Simulation summary

Calculations on SrAuZn2In (Imm2) with r2SCAN meta-GGA yield a Sr-4d N(EF) per eV per Sr atom of 0.73, an Au-5d N(EF) per eV per Au atom of 0.087, a Zn-3d N(EF) per eV per Zn atom of 0.009, an In-5s N(EF) per eV per In atom of 0.052 and an In-5p N(EF) per eV per In atom of 0.72.